DFT results

Within RPBE, Ti at the Σ9 (114)[1-10] symmetric tilt grain boundary in bcc Mo (one solute atom per 0.84 nm²) (remark: only its sign in r2SCAN was checked against measurements) is found to have an effect of solute on work of separation, per solute atom, Rice-Wang (positive = cohesion-enhancing, negative = embrittling), ground-state solute site on either fracture surface of 0.13 eV.

Cu at the coincidence interface of Ru(0001) with Si-terminated 3C-SiC(111) (one solute atom per 0.76 nm², matched at 4:3 surface cells, rotated by 30°, SiC strained by 1.4% and 1.4%) was studied in r²SCAN (remark: this method missed its lab check; an idealized interface, with no sites tried inside the SiC; includes a transfer of charge that parted faces wouldn't have), where its Rice-Wang change in cleavage work per impurity atom (negative when embrittling), impurity left on the SiC side of the cleaved interface equals 0.18 eV and its solute-induced change in the work of separation per unit area, with the solute left on the SiC fracture surface equals 0.04 J/m2.

magnesium at the coincidence interface joining Ru(0001) to β-Si3N4(0001) (areal solute density 1/1.58 nm⁻², commensurate 25:3 surface cells, θ = 30°, ε(Si3N4) = 2.6%, 2.6%) was studied in GGA-PBEsol (remark: the same calculation in r2SCAN missed its lab check; an idealized interface, with no sites tried inside the Si3N4), where its Δ(2γ_int) per solute atom in the Rice-Wang model, solute on the Ru fracture surface (negative = embrittling) equals 0.09 eV.

Within RPBE, interstitial H at the metastable form of the Σ5 (310)[001] symmetric tilt grain boundary in θ-CuAl2 (area per solute atom of 0.91 nm²) (remark: not checked against measurements; a lower structure may exist) is found to have a free-surface minus interface segregation energy per solute atom (Rice-Wang, negative = embrittling), with the solute at its as-cleaved surface site of -0.11 eV.

C at the coincidence interface of Al(111) with Al2-terminated α-Al2O3(0001) (one solute atom per 0.83 nm², matched at 3:1 surface cells, rotated by 30°, Al2O3 strained by 2.8% and 2.8%) was studied in GGA-PBEsol (remark: the same calculation in r2SCAN missed its lab check; an idealized interface, with no sites tried inside the Al2O3; the interface's composition is only metastable; a lower, rearranged form isn't counted; the fracture surfaces are metastable; the conductor would break within itself first; the functionals rank two forms differently), where its Rice-Wang change in cleavage work per impurity atom (negative when embrittling), impurity left on the Al2O3 side of the cleaved interface equals 0.43 eV.

interstitial F at the coincidence interface of tetragonal WSi2(110) with Si-terminated 3C-SiC(111) (one solute atom per 0.71 nm², matched at 4:9 surface cells, rotated by 0.2°, SiC strained by -1.7% and -2.5%) was studied in RPBE (remark: the same calculation in r2SCAN missed its lab check; an idealized interface, with no sites tried inside the SiC), where its Rice-Wang change in cleavage work per impurity atom (negative when embrittling), impurity left on the WSi2 side of the cleaved interface equals -2.53 eV.

Within r²SCAN, S substituting for Ti at the coherent interface of C54 TiSi2(001) with O-terminated α-quartz SiO2(0001) (one solute atom per 0.59 nm², matched at 1:1 surface cells, rotated by 0.1°, SiO2 strained by -2.9% and -3.4%, with a the shortest axis and c the longest) (remark: this method missed its lab check; an idealized interface, with no sites tried inside the SiO2; a lower, rearranged form isn't counted; the fracture surfaces are metastable; the host has moments that may be an artifact; the conductor would break within itself first; the bare oxygen-rich face may have a lower form) is found to have a Rice-Wang change in cleavage work per impurity atom (negative when embrittling), impurity left on the TiSi2 side of the cleaved interface of -3.62 eV and a solute-induced change in the work of separation per unit area, with the solute left on the TiSi2 fracture surface of -0.98 J/m2.

Within RPBE, the Σ5 (310)[001] symmetric tilt coincidence-site-lattice boundary in CsCl-type NiAl with Mn occupying the Ni site (area per solute atom of 0.78 nm²) (remark: not checked against measurements) is found to have an effect of solute on work of separation, per solute atom, Rice-Wang (positive = cohesion-enhancing, negative = embrittling), ground-state solute site on either fracture surface of -0.30 eV.

interstitial F segregated to the (114)[1-10] STGB of C11b-structured MoSi2 (area per solute atom of 0.81 nm²) was studied in RPBE (remark: not checked against measurements; the fracture surfaces are metastable), where its free-surface minus interface segregation energy per solute atom (Rice-Wang, negative = embrittling), with the solute at its as-cleaved surface site equals -2.77 eV.

Within r²SCAN, interstitial H at the coincidence interface of Si-terminated CoSi2(111) with β-Si3N4(0001) (one solute atom per 0.49 nm², matched at 4:1 surface cells, rotated by 0°, Si3N4 strained by -1.2% and -1.2%) (remark: this method missed its lab check; an idealized interface, with no sites tried inside the Si3N4; may not be fully relaxed; the fracture surfaces are metastable) is found to have a Rice-Wang change in cleavage work per impurity atom (negative when embrittling), impurity left on the CoSi2 side of the cleaved interface of 0.08 eV and a solute-induced change in the work of separation per unit area, with the solute left on the CoSi2 fracture surface of 0.03 J/m2.

Within GGA-PBEsol, the interfacial boron interstitial in coincidence-matched NiAl(110)/Ru(0001) (0.93 nm² of interface per solute atom, supercell with 8:15 surface cells, rotation angle 30°, in-plane strains in Ru of -0.2% and -2.2%) (remark: the same calculation in r2SCAN missed its lab check; an idealized interface, with no sites tried inside the Ru; the conductor would break within itself first) is found to have a Rice-Wang change in cleavage work per impurity atom (negative when embrittling), impurity left on the NiAl side of the cleaved interface of 0.93 eV.

interstitial H at the coincidence interface of B20 CoSi(001) with bcc Ta(110) (1.15 nm² of interface per solute atom, supercell with 6:15 surface cells, rotation angle 1°, in-plane strains in Ta of 2.7% and -3.2%) was studied in RPBE (remark: the same calculation in r2SCAN missed its lab check; an idealized interface, with no sites tried inside the Ta; the interface was relaxed in a higher electronic state; the host has moments that may be an artifact; the conductor would break within itself first), where its Δ(2γ_int) per solute atom in the Rice-Wang model, solute on the Ta fracture surface (negative = embrittling) equals -0.58 eV.

Within r²SCAN, Ni segregant at the O-terminated Rh(111)/SiO2(0001) coincidence interface (SiO2 as α-quartz) (areal solute density 1/0.81 nm⁻², commensurate 13:4 surface cells, θ = 13.9°, ε(SiO2) = -1.5%, -1.5%) (remark: this method missed its lab check; an idealized interface, with no sites tried inside the SiO2; the host has moments that may be an artifact; the fracture surfaces are metastable; the bare oxygen-rich face may have a lower form) is found to have a Δ(2γ_int) per solute atom in the Rice-Wang model, solute on the Rh fracture surface (negative = embrittling) of -0.19 eV and a ΔW_sep per unit area, solute staying with the Rh slab on separation of -0.04 J/m2.

Within RPBE, interstitial C at the coincidence interface of Si-terminated CoSi2(111) with Ta-terminated WC-type TaN(0001) (one solute atom per 0.86 nm², matched at 7:12 surface cells, rotated by 10.9°, TaN strained by -2.2% and -2.2%) (remark: the same calculation in r2SCAN missed its lab check; an idealized interface, with no sites tried inside the TaN; the conductor would break within itself first) is found to have a Rice-Wang change in cleavage work per impurity atom (negative when embrittling), impurity left on the CoSi2 side of the cleaved interface of 1.10 eV.

Within RPBE, Al at the coincidence heterointerface of Ir(111) on Si-terminated 3C-SiC(111) (areal solute density 1/0.77 nm⁻², commensurate 4:3 surface cells, θ = 30°, ε(SiC) = 1.9%, 1.9%) (remark: the same calculation in r2SCAN missed its lab check; an idealized interface, with no sites tried inside the SiC; the conductor would break within itself first) is found to have a Δ(2γ_int) per solute atom in the Rice-Wang model, solute on the Ir fracture surface (negative = embrittling) of -0.07 eV.

Within GGA-PBEsol, F at the fcc Cu Σ5 (210)[001] symmetric tilt GB (area per solute atom of 0.86 nm²) (remark: only its sign in r2SCAN was checked against measurements) is found to have a free-surface minus interface segregation energy per solute atom (Rice-Wang, negative = embrittling), with the solute at its as-cleaved surface site of -1.55 eV.

B interstitial at the coincidence-site-lattice interface between Al3Sc(111) and O-terminated α-SiO2(0001) (quartz) (areal solute density 1/0.87 nm⁻², commensurate 3:4 surface cells, θ = 30°, ε(SiO2) = 1.7%, 1.7%) was studied in r²SCAN (remark: this method missed its lab check; an idealized interface, with no sites tried inside the SiO2; the partner has distorted; a lower structure may exist; the conductor would break within itself first; the fracture surfaces are metastable; the bare oxygen-rich face may have a lower form), where its Rice-Wang change in cleavage work per impurity atom (negative when embrittling), impurity left on the Al3Sc side of the cleaved interface equals 0.67 eV and its solute-induced change in the work of separation per unit area, with the solute left on the Al3Sc fracture surface equals 0.12 J/m2.

Within GGA-PBEsol, S at the Σ3 (111)[1-10] symmetric tilt grain boundary in fcc Ir (one solute atom per 0.77 nm²) (remark: only its sign in r2SCAN was checked against measurements) is found to have a free-surface minus interface segregation energy per solute atom (Rice-Wang, negative = embrittling), with the solute at its as-cleaved surface site of -2.70 eV.

Cl substituting for Ni at the metastable form of the coincidence interface of Si-terminated NiSi2(111) with O-terminated α-quartz SiO2(0001) (areal solute density 1/0.88 nm⁻², commensurate 7:4 surface cells, θ = 19.1°, ε(SiO2) = 2.4%, 2.4%) was studied in GGA-PBEsol (remark: the same calculation in r2SCAN missed its lab check; an idealized interface, with no sites tried inside the SiO2; the partner has distorted; the clean interface may be only metastable; a lower, rearranged form isn't counted; the fracture surfaces are metastable; the conductor would break within itself first; the bare oxygen-rich face may have a lower form), where its Rice-Wang change in cleavage work per impurity atom (negative when embrittling), impurity left on the NiSi2 side of the cleaved interface equals -1.44 eV.

interstitial C at the coincidence interface of tetragonal MoSi2(110) with Ti-terminated TiN(111) (one solute atom per 0.71 nm², matched at 4:9 surface cells, rotated by 0.1°, TiN strained by 0.9% and 0.6%) was studied in GGA-PBEsol (remark: the same calculation in r2SCAN missed its lab check; an idealized interface, with no sites tried inside the TiN; the conductor would break within itself first), where its Rice-Wang change in cleavage work per impurity atom (negative when embrittling), impurity left on the TiN side of the cleaved interface equals -0.61 eV.

Within GGA-PBEsol, Al at the coincidence interface of Cu(111) with Si-terminated 3C-SiC(111) (one solute atom per 0.72 nm², matched at 13:9 surface cells, rotated by 13.9°, SiC strained by -1.4% and -1.4%) (remark: the same calculation in r2SCAN missed its lab check; an idealized interface, with no sites tried inside the SiC; the conductor would break within itself first) is found to have a Δ(2γ_int) per solute atom in the Rice-Wang model, solute on the Cu fracture surface (negative = embrittling) of -0.21 eV.

interstitial C at the Σ9 (221)[1-10] symmetric tilt grain boundary in fluorite CoSi2 (area per solute atom of 1.27 nm²) was studied in GGA-PBEsol (remark: not checked against measurements), where its free-surface minus interface segregation energy per solute atom (Rice-Wang, negative = embrittling), with the solute at its as-cleaved surface site equals 0.45 eV.

interstitial B at the (211) twin boundary in C11b WSi2 (one solute atom per 0.85 nm²) was studied in GGA-PBEsol (remark: not checked against measurements), where its effect of solute on work of separation, per solute atom, Rice-Wang (positive = cohesion-enhancing, negative = embrittling), ground-state solute site on either fracture surface equals -1.08 eV.

interfacial Cl in the Ir(111)/N-TiN(111) coincidence interface (N-terminated TiN) (areal solute density 1/1.02 nm⁻², commensurate 16:13 surface cells, θ = 13.9°, ε(TiN) = 0.8%, 0.8%) was studied in RPBE (remark: the same calculation in r2SCAN missed its lab check; an idealized interface, with no sites tried inside the TiN), where its Rice-Wang change in cleavage work per impurity atom (negative when embrittling), impurity left on the TiN side of the cleaved interface equals -2.53 eV.

S substituting for Ni at the (101) twin boundary in MnP-type NiSi (one solute atom per 1.01 nm²) was studied in GGA-PBEsol (remark: not checked against measurements; the fracture surfaces are metastable), where its free-surface minus interface segregation energy per solute atom (Rice-Wang, negative = embrittling), with the solute at its as-cleaved surface site equals -2.35 eV.

S substituting for Ti at the metastable form of the coincidence interface of C54 TiSi2(001) with N-terminated wurtzite AlN(000-1) (one solute atom in 0.79 nm², cells matched 4:9 at the surfaces, in-plane twist 0.1°, AlN strains 2.5% and 1.9%, abc setting ordered shortest to longest) was studied in r²SCAN (remark: this method missed its lab check; an idealized interface, with no sites tried inside the AlN; the clean interface may be only metastable; the fracture surfaces are metastable; the conductor would break within itself first), where its Rice-Wang change in cleavage work per impurity atom (negative when embrittling), impurity left on the TiSi2 side of the cleaved interface equals -1.41 eV and its solute-induced change in the work of separation per unit area, with the solute left on the TiSi2 fracture surface equals -0.29 J/m2.

Within rev-vdW-DF2, the Ir(111)/double-layer graphene coincidence interface containing F (interfacial area of 0.83 nm² per solute, 13:16 surface-cell matching, rotated 13.9°, strains of -0.5% and -0.5% applied to the graphene) (remark: the same calculation in r2SCAN missed its lab check; an idealized interface, with no sites tried inside the graphene) is found to have a Δ(2γ_int) per solute atom in the Rice-Wang model, solute on the Ir fracture surface (negative = embrittling) of -0.80 eV.

B segregating to the (21-31) twin boundary of hexagonal close-packed Ru (area per solute atom of 0.93 nm²) was studied in RPBE (remark: only its sign in r2SCAN was checked against measurements), where its free-surface minus interface segregation energy per solute atom (Rice-Wang, negative = embrittling), with the solute at its as-cleaved surface site equals 0.44 eV.

Within GGA-PBEsol, N in an interstitial site at the Si-terminated CoSi2(111)–Ti(0001) coincidence boundary (0.86 nm² of interface per solute atom, supercell with 7:12 surface cells, rotation angle 10.9°, in-plane strains in Ti of -2.2% and -2.2%) (remark: the same calculation in r2SCAN missed its lab check; an idealized interface, with no sites tried inside the Ti; the partner has distorted; the fracture surfaces are metastable; the interface was relaxed in a higher electronic state; the conductor would break within itself first) is found to have a Δ(2γ_int) per solute atom in the Rice-Wang model, solute on the Ti fracture surface (negative = embrittling) of 0.31 eV.

Cu substituting for Al at the coincidence interface of RuAl(110) with Ti-terminated TiN(111) (one solute atom per 1.64 nm², matched at 13:21 surface cells, rotated by 11.3°, TiN strained by 1.7% and -1.2%) was studied in r²SCAN (remark: this method missed its lab check; an idealized interface, with no sites tried inside the TiN; the conductor would break within itself first), where its Rice-Wang change in cleavage work per impurity atom (negative when embrittling), impurity left on the RuAl side of the cleaved interface equals 0.17 eV and its solute-induced change in the work of separation per unit area, with the solute left on the RuAl fracture surface equals 0.02 J/m2.

Al3Sc (L12, Cu3Au structure type), Σ5 (210)[001] symmetric tilt GB, Ti on Sc site (area per solute atom of 1.12 nm²) was studied in r²SCAN (remark: not checked against measurements), where its effect of solute on work of separation, per solute atom, Rice-Wang (positive = cohesion-enhancing, negative = embrittling), ground-state solute site on either fracture surface equals -0.10 eV, its change in work of separation per unit area (solute at its most stable site on either fracture surface) equals -0.01 J/m2 and its surface binding energy of the solute with respect to a substitutional site in bulk Al3Sc, most stable site on either fracture surface, negative for binding equals -0.15 eV.

Pd at the coincidence interface of Cu(111) with N-terminated WC-type TaN(0001) (one solute atom per 0.66 nm², matched at 4:3 surface cells, rotated by 30°, TaN strained by -0.6% and -0.6%) was studied in r²SCAN (remark: this method missed its lab check; an idealized interface, with no sites tried inside the TaN; the fracture surfaces are metastable), where its Δ(2γ_int) per solute atom in the Rice-Wang model, solute on the Cu fracture surface (negative = embrittling) equals -0.16 eV and its ΔW_sep per unit area, solute staying with the Cu slab on separation equals -0.04 J/m2.